## YZn2Ga2 [I4/mmm], (100) surface, 8.1 Å film
SevenNet-0 (machine-learned potential) results
remark: doubtful: the cells may differ in a second way, such as a distortion that only some of them made, so their differences needn't come from the stated change
surface energy: 0.82 J/m2

## trigonal V2W7 [No. 164], (10-10)-oriented surface, 7.6 Å film
HSE06 results
remark: doubtful: it includes the strain energy of another functional's geometry
surface energy: 3.89 J/m2

## trigonal Li3NdBi2 [No. 164], (11-20)-oriented surface, 4.7 Å film
PBEsol results
surface energy: 0.61 J/m2

## tetragonal Ca5Zn4Ge [No. 123], (110)-oriented surface, 7.6 Å film
HSEsol results
remark: doubtful: it includes the strain energy of another functional's geometry
surface energy: 0.76 J/m2

## CaAuSb [P63mc], (10-10) surface, 4.0 Å film
PBEsol results
surface energy: 0.83 J/m2

## tetragonal UNi2P2 [No. 139], (100)-oriented surface, 7.4 Å film
CHGNet 0.3.0 (machine-learned potential) results
surface energy: 1.03 J/m2

## melilite-type Ba2CuGe2O7, (100)-oriented surface, 12.7 Å film
MACE-MPA-0 (machine-learned potential) results
surface energy: 1.27 J/m2

## tetragonal Sr3BiS4 [No. 139], (100)-oriented surface, 15.0 Å film
HSE06 results
remark: doubtful: it includes the strain energy of another functional's geometry
surface energy: 0.28 J/m2

## hexagonal ZrAgAl [No. 187], (11-20)-oriented surface, 6.7 Å film
HSE06 results
remark: doubtful: it includes the strain energy of another functional's geometry
surface energy: 1.68 J/m2

## MgSn2Sb2 [Cmc21], (100) surface, 9.5 Å film
r2SCAN results
surface energy: 0.32 J/m2

## tetragonal Ca3La4 [No. 139], (101)-oriented surface, 11.1 Å film
BLYP results
surface energy: 0.64 J/m2

## rhombohedral La2Al2Se [No. 166], (10-11)-oriented surface, 14.9 Å film
SevenNet-0 (machine-learned potential) results
surface energy: 0.95 J/m2

## orthorhombic ZrNi5B2 [No. 71], (010)-oriented surface, 15.2 Å film
PET-OMat-S (machine-learned potential) results
surface energy: 2.30 J/m2

## Cd2Zn3S2Se3 [R3m], (11-20) surface, 6.0 Å film
BEEF-vdW results
remark: doubtful: it includes the strain energy of another functional's geometry
surface energy: 0.36 J/m2

## tetragonal TiNi2Si3 [No. 139], (101)-oriented surface, 7.3 Å film
r2SCAN results
surface energy: 1.95 J/m2

## rhombohedral Ag2Cu3 [No. 166], (10-11)-oriented surface, 4.7 Å film
PBEsol results
surface energy: 1.36 J/m2

## rhombohedral YTi6Sn4 [No. 166], (10-11)-oriented surface, 4.8 Å film
HSE06 results
remark: doubtful: it includes the strain energy of another functional's geometry
surface energy: 1.55 J/m2

## hexagonal NbPdSi [No. 189], (10-10)-oriented surface, 3.7 Å film
HSE06 results
remark: doubtful: it includes the strain energy of another functional's geometry
surface energy: 2.14 J/m2

## tetragonal Na3BrI2 [No. 139], (110)-oriented surface, 9.4 Å film
r2SCAN results
surface energy: 0.13 J/m2

## MgNi2Sb [Fm-3m], (110) surface, 8.6 Å film
r2SCAN results
surface energy: 0.80 J/m2

## monoclinic WP2 [No. 12], (010)-oriented surface, 7.9 Å film
r2SCAN results
surface energy: 1.90 J/m2

## tetragonal Ti5CN4 [No. 139], (110)-oriented surface, 6.3 Å film
PET-MAD-S 1.6 (machine-learned potential) results
surface energy: 1.49 J/m2

## tetragonal Cd4AsSe2I [No. 121], (100)-oriented surface, 15.6 Å film
PBEsol results
surface energy: 0.38 J/m2

## hexagonal BaSi2 [No. 191], (10-11)-oriented surface, 8.7 Å film
MACE-MPA-0 (machine-learned potential) results
surface energy: 0.41 J/m2